Computed values

- OH-terminated m-HfO2(-111) (terminal OH: 2.3 nm⁻², bridging OH: 2.3 nm⁻²), surface Hf atom (bonded to 6 O, and to S of the adsorbate; 1.6 Å below the adsorbate-free surface's top heavy atom) beside intact adsorbed thiophene, at a coverage of 0.76/nm²: PBEsol ΔSCF on r2SCAN+rVV10 geometries (remark: its lab check passed, but had no case like this; less sure for a transition metal in a compound) ΔEB(Hf 4f7/2) relative to the substrate line 0.19 eV